Compound  Space group  System  Functional  Remark  Computed smallest valence-to-conduction band gap at the same k-point [eV]
HfZr2Pt4Bi4  I-42m  +1.12% shear strain between [100] and [001]  HSE06  doubtful: two programs disagree under PBEsol  1.121